{"compound": "La2Ru3Ga5", "space_group": "Ibam, no. 72", "method": "DFT-r2SCAN", "mean atomic volume [Å3/atom]": 18.9}
{"compound": "C42H24N4", "space_group": "P-1, no. 2", "method": "r2SCAN+rVV10", "mean atomic volume [Å3/atom]": 10.0}